a •N≡Ga2Al dangling bond with an added F, near the interface of Si3N4 on polar-face Al0.25Ga0.75N (1.1 Å deep in Al0.25Ga0.75N, interface 2, N-face (000-1) Al0.25Ga0.75N/Si3N4) was studied in TASK (remark: one site in one model; a lower structure may be missing; the passivant doesn't stay bonded at the defect; the defect moves or rebonds away from this site; its depth differs with its charge; the same calculation in HSE06 missed its lab check), where its ε(-1/-2) − E_VBM, Al0.25Ga0.75N equals 1.65 eV.